First-principles data

[r2SCAN+rVV10] α-cristobalite SiO2(101) with a single-silanol density of 4.9 nm⁻², band of the O-H stretch of hydrogen-bonded OH bonded to Si (one mode per cell) at the reacting site after the step Hf-O-H* + Ti(OMe)4 → Hf-O-Ti(OMe)3* + MeOH (earlier: HfCl4 binds at O-H and loses Cl as HCl, then H2O replaces the grafted group's Cl with OH, releasing HCl (three times)), slab model with a cell area of 1.6 nm² (remark: the product may have lower forms): mean length of the stretching bonds = 0.996 Å, Cartesian force constant between the bond's two atoms (along the bond) = 34.3 eV/Å², hydrogen-bond length from H to O = 1.64 Å